Calculated properties

HSE06 hybrid DFT predicts that TlBaUS4 in I4mm, #107 has a theoretical electronic band gap of 2.13 eV. HSE06 hybrid DFT gives CaLa2F8 in C2/m, #12 a theoretical electronic band gap of 9.70 eV. r2SCAN meta-GGA gives Rb2MgHg3F12 in R-3m, #166 a theoretical electronic band gap of 0.00 eV. HSE06 hybrid DFT predicts that Na2SrMgBi2 in Pmc2_1, #26 has a theoretical electronic band gap of 0.47 eV. GW (G0W0 from r2SCAN) predicts that BaSrMgSbP in Cmc2_1, #36 has a theoretical electronic band gap of 1.56 eV. HSE06 hybrid DFT predicts that LiBiP2O7 in P2_1, #4 has a theoretical electronic band gap of 5.80 eV. HSE06 hybrid DFT predicts that C18H21N in P-1, #2 has a theoretical electronic band gap of 5.30 eV. r2SCAN meta-GGA predicts that U2N3 in P-3m1, #164 has a theoretical electronic band gap of 0.00 eV.